First-principles data

Formula & Case & Theory & Remark & Result \\
\hline
the (10-11) surface of hexagonal (P-3m1) La2O3 & with water at a chemical potential of -1.5 eV from a free molecule's energy at 0 K, lowest termination found & r2SCAN+rVV10 & not checked against measurements & water surface coverage 5.5 H2O per nm² \\
SiH$_{2}$Cl adsorbed on (112)-oriented, Si-terminated tetragonal WSi$_{2}$ after prior adsorption of 6.4 Br atoms/nm² & cell cross-section 1.24 nm^2 & rev-vdW-DF2 & the surface itself rearranges; the layer rearranges into a higher form than its reference, and a lower one may exist; the layer has a lower arrangement that the search missed & nearest-neighbor distance from adsorbate Si to surface Si 2.37 Å; intra-adsorbate Si–H bond length 1.49 Å; intra-adsorbate Si–Cl bond length 2.08 Å \\